Simulation summary

SnPtGe (F-43m), Al_{Ge}, site fraction 1/8 by r2SCAN meta-GGA (remark: doubtful) → DOS within ~0.4 eV of EF 0.307 states/eV per atom
HfNi9Si2 (P4/mmm) by r2SCAN meta-GGA → a-axis lattice constant 3.571 Å, lattice parameter c 10.47 Å
Mg3BeC2 (Pn-3m) by PET-MAD-S 1.6 (machine-learned potential) → max. Γ phonon freq. (computed cell) 593.7 cm⁻¹
Ca3Pd2Au7 (C2/m), (100) surface, 9.0 Å film by r2SCAN+SOC → DOS within ~0.2 eV of EF 0.334 states/eV per atom
CaBi2O6 (P-31m) by DFT (PBEsol) → me* 0.34 m_e
HfTaNbC3 (P3m1) by r2SCAN meta-GGA → DOS within ~0.4 eV of EF 0.388 states/eV per atom
AgBr, thin (110)-oriented layer, ~14 Å thick by HSEsol → ionization energy 6.27 eV
HfZrTiPtS8 (P2/m) by HSE06+D3 (remark: doubtful: the cell and its end members may not have kept one structure) → mixing enthalpy with respect to P2/m Zr2TiPtS8 and P2/m Hf2TiPtS8 0.392 meV atom⁻¹
Ag10In3SnSb2 (Pm), V_{Sb} (q = 0) (next to 5 Ag, 2 In and 2 Sn), 32-atom supercell by vdW-DF-cx → DOS within ~0.4 eV of EF 0.340 states/eV per atom
IrBiP (P21/c), (001) surface, 8.8 Å film by DFT (PBEsol) → surface energy 1.23 J/m^2
Ta2W2O11 (R-3m), Zr_{Ta}, site fraction 1/4 by r2SCAN+D3(BJ) → a-axis lattice constant 5.686 Å, lattice parameter c 25.42 Å, doped-site bond distance d_avg, averaged over the 6 nearest neighbours 2.066 Å, volume change per atom 2.430 %
(11-20) ordered Hg0.5Zn0.5S0.5Se0.5 surface (R3m), 8.1 Å thick layer by HSE06 hybrid DFT → ionization energy 6.22 eV
Zr3SiO (Cmcm), (100) surface, 3.5 Å film by HSE06 hybrid DFT → computed Eg 0.00 eV
(101) beta-MoNi4 surface, 8.9 Å thick layer by HSE06 hybrid DFT → DOS within ~0.2 eV of EF 0.555 states/eV per atom
TaWSe2Te2 (P3m1), Cl_{Se} (site 2 of 4), site fraction 1/12 by r2SCAN+rVV10+SOC → DOS within ~0.4 eV of EF 0.360 states/eV per atom
HfPtS4 (P-3m1) by HSE06+D3(BJ) → computed widest band gap in the vicinity of the Fermi level 1.350 eV, computed energy of the lowest unoccupied state relative to the highest occupied state 1.350 eV